Simulation summary

| Formula | Space group | Theory | Atomic volume [Å³ per atom] |
|---|---|---|---|
| NaF3 | R-3m | r²SCAN | 14.9 |
| Mg3CdAsSe2I | P1 | r²SCAN | 29.2 |
| Li2Nb2Se3S | P3m1 | r²SCAN | 17.6 |
| LaRhGe | I41md | SevenNet-l3i5 (machine-learned potential) | 23.0 |